DFT results

MACE-MPA-0 (machine-learned potential) predicts that Y2Ir2Cu (Immm) (-3% uniaxial strain along [010]) has a cell volume per atom of 20 A^3/atom.
HSE gives TiPdPtGa (F-43m) a formation enthalpy of -0.9 eV/atom.
MEAM (force field) predicts that YPd (Cmcm) (-2.4% uniaxial strain along [010]) (remark: without LO-TO splitting) has a highest-frequency Γ mode without LO–TO splitting of 219 cm⁻¹.
r²SCAN+rVV10+SOC predicts that HfCuSn (P-6m2) has a formation enthalpy of -0.3 eV/atom.
PET-OMAD-S (machine-learned potential) gives TaNbSi2P2 (P4mm) an elastic modulus C44 of 97.49 GPa, an isotropic Poisson ratio (VRH) of 0.232, a longitudinal wave velocity of the polycrystalline aggregate of 6.595 km/s, a polycrystalline transverse sound velocity of 3.895 km/s and an elastic Debye temperature θD of 523.0 K.
PET-MAD-S 1.6 (machine-learned potential) predicts that ZrRhPtAu (Pmmm) has a formation enthalpy of -0.8 eV/atom.
GGA-PBEsol gives Pd4Se (P-42_1c) (-2% biaxial strain in the (001) plane) a DOS within ~0.2 eV of EF of 0.442 states/eV per atom, an E_strained − E_unstrained of 5.670 meV per atom and a ⟨σ∥⟩ (tension positive) of -2.794 GPa.
r²SCAN gives K2Tl3InBr6 (C2) a cell volume per atom of 37 A^3/atom.